First-principles data

crystal; system; functional; remark; harmonic vibrational wavenumber ν̃ [cm⁻¹]
amorphous SiO₂ surface model (OH coverage = 4.1 nm⁻²); band of the symmetric C-H stretch of CH2 bonded to C and Si (one mode per cell) at the reacting site before the step O-H* + O-Si(nPr)Cl2* → (O)2Si(nPr)Cl* + HCl (earlier: Si(nPr)Cl3 binds at O-H and loses Cl as HCl), 1.5 nm² cell; rev-vdW-DF2; "such values missed their lab check in r2SCAN+rVV10; one small patch, and a learned potential made the glass"; 2915